Computed values

## MoPt (P4/mmm)
DFT-PBE results
density of states N(E) averaged over approximately E_F ± 0.2 eV: 0.877 states/eV per atom
mean Fermi speed: 4.505 10⁵ m/s